First-principles data

Task: estimate the BLYP result for ScGdS₃ (Pnma).
Answer: m_spin(Gd) 6.88 μ_B

Task: estimate the r²SCAN+D3 result for AgGdGe (P-62m).
Answer: m_spin(Gd) 7.09 μ_B

Q: What does PBE give for cubic Laves phase Pt₂Gd?
A: The m_spin(Gd) is 6.95 μ_B.

Task: estimate the PBEsol result for C14 Ru₂Gd.
Answer: m_spin(Gd) 6.97 μ_B and m_spin(Ru) 0.14 μ_B

Task: estimate the HSEsol result for perovskite gadolinium manganite.
Answer: m_spin(Gd) 6.86 μ_B and m_spin(Mn) 3.26 μ_B

Q: What does PBEsol give for Gd₅Si₃ (P6₃/mcm)?
A: The m_spin(Gd) is 7.12 μ_B.

Task: estimate the PBE result for In₃Gd (Pm-3m).
Answer: m_spin(Gd) 7.04 μ_B

Task: estimate the r²SCAN+D4 result for C15 Rh₂Gd.
Answer: m_spin(Gd) 7.12 μ_B